Computed values

SrI2 in Fm-3m by PBEsol -> calculated band gap 2.97 eV
ZrPtSe2Te2, two-dimensional structure, -1.5% biaxial strain in its plane by WC (remark: doubtful: the gap is so narrow that the bands may be crossed or inverted) -> calculated band gap 0.10 eV
monoclinic HfNbRe2 in C2/m, no. 12, on the lattice of TaNbRe2 by PBE -> calculated band gap 0.00 eV
SnSTe, two-dimensional structure by r2SCAN+D3(BJ)-ATM -> calculated band gap 0.00 eV
rhombohedral Mg6As3Bi in R-3m, no. 166, +1.5% biaxial strain in the (0001) plane, other dimensions held by rSCAN -> calculated band gap 0.00 eV
hexagonal AuCNS in P63mc, no. 186 by PBEsol0 -> calculated band gap 2.55 eV
1T-titanium disulfide, +1% biaxial strain in the (0001) plane by GFN1-xTB (tight binding) (remark: doubtful: it relaxed to a cell whose proportions differ from the given one's by over 8%) -> calculated band gap 0.00 eV; vs measured: unstrained TiS2 (C6 (CdI2 type), P-3m1): optical gap = 0.7 eV (298 K, near-stoichiometric, slightly Ti-rich)
ScTiN2 in Pmmn, +1% uniaxial strain along [010] by LDA -> calculated band gap 0.00 eV
Si in Pm-3m, started as R-3m by optB88-vdW -> calculated band gap 0.00 eV; vs measured: Si (diamond-type): band gap = 1.1 eV (indirect)
NaCl-type tin telluride by PBE (remark: doubtful: the gap is so narrow that the bands may be crossed or inverted) -> calculated band gap 0.02 eV; vs measured: band gap = 0.18 eV (NaCl type, 300 K)
orthorhombic TaNbO5 in Pmc21, no. 26, +3% biaxial strain in the (010) plane, other dimensions held by HSE06@PBE -> calculated band gap 4.48 eV
W2S3Se in P3m1 by LDA (VWN) -> calculated band gap 0.75 eV
trigonal AlGa3N4 in P3m1, no. 156, -0.75% uniaxial strain along [11-20] by HSE06@PBE -> calculated band gap 3.64 eV; vs measured: Al0.25Ga0.75N (alloy): optical gap = 4.2 eV (film, nanostructure, 10 K, approximate absorption edge, waveguide layer in GaN quantum dot heterostructure, photoluminescence excitation)
trigonal CdGeNAs in P3m1, no. 156 by PBE0 -> calculated band gap 1.14 eV
cubic lanthanum aluminate, -1% uniaxial strain along [110] by SCAN -> calculated band gap 3.87 eV; vs measured: unstrained LaAlO3 (perovskite): band gap = 5.6 eV (d-state bandgap)
hexagonal Au4CuAl5 in P-6m2, no. 187 by LDA -> calculated band gap 0.00 eV